DFT results

At the PBEsol level, Cd substituting for Al (4-fold site) in Ca2Al2O5 (Ima2) (1 in 8) (remark: doubtful: the moment doesn't fit the electron count, so bands are partly filled on this k-mesh) shows a net spin moment of the cell of 0.778 μB and a largest spin moment on one atom of 0.113 μB.
At the rev-vdW-DF2 level, Ge_Al (site 2 of 4) in ordered AlTe0.5Se0.5 (P3m1, #156) (site fraction 1/16) (remark: doubtful: the moment doesn't fit the electron count, so bands are partly filled on this k-mesh) shows a net spin moment of the cell of 0.556 μB and a largest spin moment on one atom of 0.102 μB.
According to r2SCAN, Lu_Th in ThFeH6 (R-3m, #166) (site fraction 1/4) has a net spin moment of the cell of 1 μB and a largest spin moment on one atom of 0.433 μB.
At the PBEsol level, N_O (site 3 of 3) in MgY2HfO6 (P21/c, #14) (site fraction 1/24) shows a net spin moment of the cell of 1 μB and a largest spin moment on one atom of 0.643 μB.